Calculated properties

[r2SCAN molecular dynamics] rearranged form of fluorinated wurtzite ZnO(10-10), with F, recoil ejection of F from the surface, T = 0 K, cell area A = 1.34 nm², E_recoil = 7.238 eV, outward and ⊥ surface, F bound to 3 substrate Zn atoms, height −1.93 Å relative to the topmost atom, single trajectory: out-of-plane kinetic energy of the fluorine atom at 6.35 fs = 6.80 eV, out-of-plane kinetic energy of the fluorine atom at 13.07 fs = 5.66 eV, out-of-plane kinetic energy of the fluorine atom at 19.28 fs = 4.46 eV, out-of-plane kinetic energy of the fluorine atom at 27.92 fs = 3.09 eV, out-of-plane kinetic energy of the fluorine atom at 38.43 fs = 1.99 eV, out-of-plane kinetic energy of the fluorine atom at 49.03 fs = 1.43 eV